Simulation summary

Formula  Symmetry  System  Method  Near-Fermi-level density of states (DOS, window half-width ≈ 0.2 eV) [states/eV per atom]
PdSn  Pnma  +1% biaxial strain in the (010) plane  PBE+SOC  0.243